Calculated properties

formula	symmetry	system	method	⟨δ⟩ relative to CaSnO3 or SnO2 [mm/s]
AuSn4Se2S	P2/m	119Sn Mössbauer spectrum	r²SCAN+rVV10	3.12
PdPtSn2	P21/m, No. 11	tin-119 Mössbauer spectra	DFT-r2SCAN	2.01
Sn4SbTe2Se	P2/m, No. 10	tin-119 Mössbauer spectra	r²SCAN+rVV10	3.20
SrCa2Sn4	C2/c, No. 15	tin-119 Mössbauer spectra	DFT-r2SCAN	2.14
Ba2Pd4CuSn3	P-4m2, No. 115	tin-119 Mössbauer spectra	DFT-r2SCAN	1.93
Ba2PdAu3Sn4	P-4m2, No. 115	tin-119 Mössbauer spectra	DFT-r2SCAN	2.05
CoSn4	Fdd2	119Sn Mössbauer spectrum	DFT-r2SCAN	2.41
BiInSn2Te5	Cmc21, No. 36	tin-119 Mössbauer spectra	r²SCAN+rVV10	3.43
Sr2Pt4ZnSn3	P-4m2, No. 115	tin-119 Mössbauer spectra	DFT-r2SCAN	1.66
SrRh2Sn4	Pnma, No. 62	tin-119 Mössbauer spectra	DFT-r2SCAN	1.95
ZrPd12Sn3	P4/mmm	119Sn Mössbauer spectrum	DFT-r2SCAN	1.71
Mn5Sn7	I4mm, No. 107	tin-119 Mössbauer spectra	DFT-r2SCAN	2.21
MgIrSn3	C2/m, No. 12	tin-119 Mössbauer spectra	DFT-r2SCAN	2.15
YMg3Sn6	P21/m, No. 11	tin-119 Mössbauer spectra	DFT-r2SCAN	2.32
CoNi2Sn4	C2/m, No. 12	tin-119 Mössbauer spectra	DFT-r2SCAN	1.94
Sr2Au4Sn3Ge	P-4m2, No. 115	tin-119 Mössbauer spectra	DFT-r2SCAN	1.93
Ca2AgSn3	Cm, No. 8	tin-119 Mössbauer spectra	DFT-r2SCAN	2.12
LaNiPdSn2	P4/nmm, No. 129	tin-119 Mössbauer spectra	DFT-r2SCAN	1.73
Sn5Te7	P-3m1, No. 164	tin-119 Mössbauer spectra	r²SCAN+rVV10	2.73
Sr3Mg7Sn4	C2/m	119Sn Mössbauer spectrum	DFT-r2SCAN	1.86
SrSnO3	C2/c, No. 15	tin-119 Mössbauer spectra	DFT-r2SCAN	0.29
BaPtSn3	I4mm, No. 107	tin-119 Mössbauer spectra	DFT-r2SCAN	2.15
Cu4SnS4	P21/c, No. 14	tin-119 Mössbauer spectra	DFT-r2SCAN	1.84
CoPdSn4	R-3m, No. 166	tin-119 Mössbauer spectra	DFT-r2SCAN	1.93